Simulation summary

According to PBEsol, Mn2PtPd in Pmmm, No. 47 (+1.2% uniaxial strain parallel to [100]) (remark: doubtful: the run may have ended in a false, metastable or unconverged electronic or spin state) has a density of electronic states g(E) within roughly 0.4 eV on either side of the Fermi level of 0.551 states/eV per atom. At the PBEsol level, Ti5TaAl2C4 in P3m1, No. 156 (+2.4% biaxial strain in (0001), no Poisson relaxation) shows a density of electronic states g(E) within roughly 0.4 eV on either side of the Fermi level of 0.322 states/eV per atom, an energy difference ΔE with respect to the unstrained lattice of 19.16 meV/atom and a ⟨σ∥⟩ (tension positive) of 9.928 GPa. At the PBEsol level, LaThRu6B4 in P6/mmm, No. 191 (biaxially strained by -2% in the (10-10) plane) shows a density of electronic states g(E) within roughly 0.4 eV on either side of the Fermi level of 0.695 states/eV per atom, an energy difference ΔE with respect to the unstrained lattice of 13.88 meV/atom and a ⟨σ∥⟩ (tension positive) of -8.530 GPa. According to PBE, MnFe5Se6 in P-3m1, No. 164 (biaxially strained by -1.2% in the (0001) plane) has a density of electronic states g(E) within roughly 0.4 eV on either side of the Fermi level of 0.961 states/eV per atom, a DOS spin polarization near EF of -0.39 % and a maximum site-projected spin moment of 2.595 μB. According to PBE, WVO4 in Pmn21, No. 31 (biaxially strained by +1.5% in the (010) plane) has a density of electronic states g(E) within roughly 0.4 eV on either side of the Fermi level of 0.451 states/eV per atom, a DOS spin polarization near EF of 38.77 %, a maximum site-projected spin moment of 1.582 μB, an energy difference ΔE with respect to the unstrained lattice of 4.079 meV/atom and a ⟨σ∥⟩ (tension positive) of 4.368 GPa. According to r2SCAN, HfMo2N3 in C2/m, No. 12 has a density of electronic states g(E) within roughly 0.4 eV on either side of the Fermi level of 0.325 states/eV per atom. At the LDA level, WPt2Si3 in Pmc21, No. 26 shows a density of electronic states g(E) within roughly 0.4 eV on either side of the Fermi level of 0.212 states/eV per atom. At the r2SCAN+rVV10 level, RuCu9Al2 in P-3m1, No. 164 shows a density of electronic states g(E) within roughly 0.4 eV on either side of the Fermi level of 0.456 states/eV per atom. According to PBE+D2, Mo3VSe8 in Pmm2 has a density of electronic states g(E) within roughly 0.4 eV on either side of the Fermi level of 0.284 states/eV per atom. At the PBEsol level, TaVCN in P31m, No. 157 (+1.5% [11-20] uniaxial strain, lateral dimensions fixed) shows a density of electronic states g(E) within roughly 0.4 eV on either side of the Fermi level of 0.615 states/eV per atom, an energy difference ΔE with respect to the unstrained lattice of 3.752 meV/atom and a uniaxial stress (tension positive) of 8.277 GPa. At the PBE level, Ir2NbMoO8 in Pm, No. 6 (remark: doubtful) shows a density of electronic states g(E) within roughly 0.4 eV on either side of the Fermi level of 0.436 states/eV per atom and a maximum site-projected spin moment of 1.410 μB. According to PBE+D3(BJ), WMo3S4Te4 in Pm has a density of electronic states g(E) within roughly 0.4 eV on either side of the Fermi level of 0.354 states/eV per atom. According to rev-vdW-DF2, Pt2S2SeTe in C2/m, No. 12 (+1% [010] uniaxial strain, lateral dimensions fixed) has a density of electronic states g(E) within roughly 0.4 eV on either side of the Fermi level of 0.277 states/eV per atom, an energy difference ΔE with respect to the unstrained lattice of 0.997 meV/atom and a uniaxial stress (tension positive) of 1.609 GPa. According to r2SCAN, W2Mo2GeSi7 in P4mm, No. 99 (biaxially strained by -1.2% in the (001) plane) has a density of electronic states g(E) within roughly 0.4 eV on either side of the Fermi level of 0.103 states/eV per atom, an energy difference ΔE with respect to the unstrained lattice of 6.419 meV/atom and a ⟨σ∥⟩ (tension positive) of -6.298 GPa. At the PBEsol level, WTaAl10 in P312, No. 149 (remark: doubtful) shows a density of electronic states g(E) within roughly 0.4 eV on either side of the Fermi level of 0.280 states/eV per atom. According to r2SCAN, Ag2V3S6Te in P-62m, No. 189 (+2.4% [1-100] uniaxial strain, lateral dimensions fixed) has a density of electronic states g(E) within roughly 0.4 eV on either side of the Fermi level of 0.447 states/eV per atom, an energy difference ΔE with respect to the unstrained lattice of 4.482 meV/atom and a uniaxial stress (tension positive) of 3.494 GPa. At the r2SCAN level, WMo2N3 in Cm, No. 8 shows a density of electronic states g(E) within roughly 0.4 eV on either side of the Fermi level of 0.445 states/eV per atom and an E_rel (reference: C2/m ordering, 50% unlike pairs) of 0.667 meV/atom. At the PBEsol level, PtNiGe2 in P21/c (-3.6% uniaxial strain along [001], other dimensions held) shows a density of electronic states g(E) within roughly 0.4 eV on either side of the Fermi level of 0.300 states/eV per atom, an energy difference ΔE with respect to the unstrained lattice of 16.64 meV/atom and a uniaxial stress (tension positive) of -10.54 GPa. According to PBE, hexagonal Mg2Ni in P6222, No. 180 (biaxially strained by +1.2% in the (11-20) plane) has a density of electronic states g(E) within roughly 0.4 eV on either side of the Fermi level of 0.525 states/eV per atom, an energy difference ΔE with respect to the unstrained lattice of 1.937 meV/atom and a ⟨σ∥⟩ (tension positive) of 1.504 GPa. At the LDA level, Ga6P2As3Sb in P3m1, No. 156 (keeping the In6P2As3Sb lattice) shows a density of electronic states g(E) within roughly 0.4 eV on either side of the Fermi level of 0.434 states/eV per atom. According to optB88-vdW, HfCo6Si2Ge4 in P-6m2, No. 187 has a density of electronic states g(E) within roughly 0.4 eV on either side of the Fermi level of 0.685 states/eV per atom. According to rev-vdW-DF2, Mo3ReS4Te4 in Pm, No. 6 (at a pressure of 1 GPa) has a density of electronic states g(E) within roughly 0.4 eV on either side of the Fermi level of 0.359 states/eV per atom. According to optB88-vdW, W2MoNbS8 in P3m1 (remark: doubtful) has a density of electronic states g(E) within roughly 0.4 eV on either side of the Fermi level of 0.189 states/eV per atom. At the LDA level, Hf3VS8 in P2/m shows a density of electronic states g(E) within roughly 0.4 eV on either side of the Fermi level of 0.321 states/eV per atom, a DOS spin polarization near EF of 61.62 % and a maximum site-projected spin moment of 0.972 μB. According to PBEsol, CrTi6C4Al in P-6m2, No. 187 (biaxially strained by +0.5% in the (0001) plane) has a density of electronic states g(E) within roughly 0.4 eV on either side of the Fermi level of 0.455 states/eV per atom, a DOS spin polarization near EF of 4.45 % and a maximum site-projected spin moment of 2.562 μB. According to PBEsol, TiCrC2 in P4/mmm, No. 123 has a density of electronic states g(E) within roughly 0.4 eV on either side of the Fermi level of 0.668 states/eV per atom, a DOS spin polarization near EF of 40.26 % and a maximum site-projected spin moment of 1.276 μB. According to rev-vdW-DF2, TaSnPt2Se8 in P2/m, No. 10 has a density of electronic states g(E) within roughly 0.4 eV on either side of the Fermi level of 0.455 states/eV per atom. According to PBEsol+SOC, Co2Si-type dinickel germanide (-3% biaxial strain in (100), no Poisson relaxation) has a density of electronic states g(E) within roughly 0.4 eV on either side of the Fermi level of 0.437 states/eV per atom. According to PBE, Cs2LaTa2O8 in P4/mmm, No. 123 (+1.6% [100] uniaxial strain, lateral dimensions fixed) (remark: doubtful: the average over energy may be far from the value at the Fermi level itself, and can even change the other way) has a density of electronic states g(E) within roughly 0.4 eV on either side of the Fermi level of 0.380 states/eV per atom. According to PBEsol, GaSn11 in Cm, No. 8 (biaxially strained by -1.6% in the (001) plane) has a density of electronic states g(E) within roughly 0.4 eV on either side of the Fermi level of 0.467 states/eV per atom and a ⟨σ∥⟩ (tension positive) of -1.339 GPa. At the r2SCAN level, Nb3Te4 in P63/m (-1% uniaxial strain along [1-100]) shows a density of electronic states g(E) within roughly 0.4 eV on either side of the Fermi level of 0.384 states/eV per atom, an energy difference ΔE with respect to the unstrained lattice of 0.594 meV/atom and a uniaxial stress (tension positive) of -0.711 GPa. According to WC, Ta2WCo9 in R3m has a density of electronic states g(E) within roughly 0.4 eV on either side of the Fermi level of 0.950 states/eV per atom.